Simulation summary

a single Cu adatom on Cu(111) with Mg in a quarter of its top layer
functional: transition-state theory on r2SCAN+rVV10
remark: not checked against measurements; the added element's arrangement is assumed; the prefactor is assumed, and may be tenfold off
atomic exchange rate per path, adatom with surface atom, at 25 °C: 0.0018 s⁻¹
atomic exchange rate per path, adatom with surface atom, at 100 °C: 2.3 s⁻¹
atomic exchange rate per path, adatom with surface atom, at 250 °C: 8200 s⁻¹
atomic exchange rate per path, adatom with surface atom, at 400 °C: 770000 s⁻¹

single Ru adatom on Ta(110) with Al in a quarter of its top layer
functional: transition-state theory on PBEsol with r2SCAN+rVV10's prefactor
remark: not checked against measurements; the added element's arrangement is assumed; the prefactor is assumed, and may be tenfold off
atomic exchange rate per path, adatom with surface atom, at 25 °C: 1.3e-08 s⁻¹
atomic exchange rate per path, adatom with surface atom, at 100 °C: 0.00016 s⁻¹
atomic exchange rate per path, adatom with surface atom, at 250 °C: 7.7 s⁻¹
atomic exchange rate per path, adatom with surface atom, at 400 °C: 3000 s⁻¹

lone Mo adatom on an Mg-doped Mo(110) surface (1/4 of top-layer sites substituted)
functional: transition-state theory on RPBE with r2SCAN+rVV10's prefactor
remark: not checked against measurements; the added element's arrangement is assumed; the prefactor is assumed, and may be tenfold off
atomic exchange rate per path, adatom with surface atom, at 25 °C: 1.3e-17 s⁻¹
atomic exchange rate per path, adatom with surface atom, at 100 °C: 1.4e-11 s⁻¹
atomic exchange rate per path, adatom with surface atom, at 250 °C: 0.00010 s⁻¹
atomic exchange rate per path, adatom with surface atom, at 400 °C: 0.66 s⁻¹

a single W adatom on W(110) with Pd in a quarter of its top layer
functional: transition-state theory on RPBE with r2SCAN+rVV10's prefactor
remark: not checked against measurements; the added element's arrangement is assumed; the prefactor is assumed, and may be tenfold off
atomic exchange rate per path, adatom with surface atom, at 25 °C: 0.012 s⁻¹
atomic exchange rate per path, adatom with surface atom, at 100 °C: 8.6 s⁻¹
atomic exchange rate per path, adatom with surface atom, at 250 °C: 15000 s⁻¹
atomic exchange rate per path, adatom with surface atom, at 400 °C: 970000 s⁻¹

lone Al adatom on an Zn-doped Al(111) surface (1/4 of top-layer sites substituted)
functional: transition-state theory on r2SCAN+rVV10
remark: not checked against measurements; a lower route may have been missed; the added element's arrangement is assumed; the prefactor is assumed, and may be tenfold off
atomic exchange rate per path, adatom with surface atom, at 25 °C: 2.5e+06 s⁻¹
atomic exchange rate per path, adatom with surface atom, at 100 °C: 4.3e+07 s⁻¹
atomic exchange rate per path, adatom with surface atom, at 250 °C: 1.1e+09 s⁻¹
atomic exchange rate per path, adatom with surface atom, at 400 °C: 6.8e+09 s⁻¹

single Mo adatom on Ru(0001) with Au in a quarter of its top layer
functional: transition-state theory on RPBE with r2SCAN+rVV10's prefactor
remark: not checked against measurements; the added element's arrangement is assumed; the prefactor is assumed, and may be tenfold off
atomic exchange rate per path, adatom with surface atom, at 25 °C: 1e-17 s⁻¹
atomic exchange rate per path, adatom with surface atom, at 100 °C: 9.5e-12 s⁻¹
atomic exchange rate per path, adatom with surface atom, at 250 °C: 6.1e-05 s⁻¹
atomic exchange rate per path, adatom with surface atom, at 400 °C: 0.36 s⁻¹

single Rh adatom on the Ir(110) surface
functional: transition-state theory on RPBE with PBEsol's prefactor
remark: the same calculation in r2SCAN+rVV10 missed its lab check on barriers; the prefactor is assumed, and may be tenfold off
atomic exchange rate per path, adatom with surface atom, at 25 °C: 2.6e-08 s⁻¹
atomic exchange rate per path, adatom with surface atom, at 100 °C: 0.00024 s⁻¹
atomic exchange rate per path, adatom with surface atom, at 250 °C: 7.6 s⁻¹
atomic exchange rate per path, adatom with surface atom, at 400 °C: 2400 s⁻¹